| compound | symmetry | functional | result |
|---|---|---|---|
| Fr2PCl5 | I4mm | r2SCAN+rVV10 shifted to the HSE06 gap | no(589 nm) 1.95; refractive index n in the crystallographic c direction at λ = 589 nm 1.74 |
| Ba2Ac2S5 | Cmce | r2SCAN+rVV10 | b-axis hole mass mh,b 0.80 m_e; c-axis hole effective mass 0.85 m_e; mh* (∥ a) 8.8 m_e |
| α-niobium oxide phosphate | - | GW (G₀W₀@r2SCAN) | calculated smallest valence-to-conduction band separation at the same k-point 5.95 eV; VBM quasiparticle weight Z 0.77; quasiparticle weight at the conduction band minimum 0.79; calculated Eg (with SOC) 5.71 eV; calculated minimum direct band gap with spin-orbit coupling 5.96 eV |
| orthorhombic La₃Pd₃Ge | Imm2, No. 44 | r2SCAN | energy width ΔE of the hyperbolic window 0.00 eV; average imaginary part of the interband relative permittivity (800–2500 nm) 39 |
| AuZnGe | F-43m | r2SCAN | CIELAB lightness 75; color coordinate a* 5; color parameter b* -12; C*ab 13 |
| monoclinic Bi₄NiS₇ | C2/m, No. 12 | HSE06 | calculated band gap 1.8 eV |
| orthorhombic Y₂In₅Ge | Pmmm, No. 47 | r2SCAN | real relative permittivity (n² − k²) at 633 nm -15; imaginary part of the dielectric function at 633 nm 27 |
| tetragonal FeRuRh₆ | P4/mmm, No. 123 | r2SCAN | formation energy 0.0 eV/atom |
| orthorhombic Rb₂AsO₃F | Pnma, No. 62 | r2SCAN | electron effective mass along the a axis 0.50 m_e; electron effective mass along the b axis 0.53 m_e; me*[001] 0.53 m_e |
| hexagonal HfPdGa | P6₃/mmc, No. 194 | r2SCAN | average atomic basin volume of hafnium from Bader analysis 14.3 Å^3; average atomic basin volume of palladium from Bader analysis 20.2 Å^3; average atomic basin volume of gallium from Bader analysis 15.8 Å^3 |
| orthorhombic NbFePd₄ | Cmmm, No. 65 | r2SCAN | 44 component of the elastic stiffness tensor in Voigt notation 88.7 GPa; 55 component of the elastic stiffness tensor in Voigt notation 107 GPa; 66 component of the elastic stiffness tensor in Voigt notation 88.0 GPa |
| trigonal Ba₂CaPo₃ | P-3m1, No. 164 | r2SCAN+rVV10 | hole effective mass in the ab plane 0.64 m_e; c-axis hole effective mass 0.42 m_e |
| triclinic C₁₈H₁₈Cl₂O | P-1, No. 2 | r2SCAN+rVV10 | splitting of the top two valence bands 0.14 eV |
| Mg2SnS4 | P4122 | r2SCAN shifted to the HSE06 gap | calculated absorption onset relative to the band gap 0.48 eV; E_onset (direct absorption, α = 10/μm) 3.25 eV; coefficient of direct absorption for 589 nm light 0.00 per μm; ideal solar cell efficiency η (thickness L = 0.5 μm, direct absorption) 5.2 % |
| triclinic LaO₂ | P-1, No. 2 | r2SCAN shifted to the HSE06 gap | index of refraction at 589 nm for light polarized 40° from the c-axis 2.00; RI at 589 nm (vibration direction 6° from b) 2.01; principal refractive index at 589 nm (21° from a) 2.11 |
| Mn2ScInO6 | R3 | r2SCAN+U | 5p orbital population per In atom (occupied states) 0.7; VBM-referenced center of mass of the occupied In 5p partial DOS -4.85 eV; 2p orbital population per O atom (occupied states) 5.0; VBM-referenced center of mass of the occupied O 2p partial DOS -3.84 eV |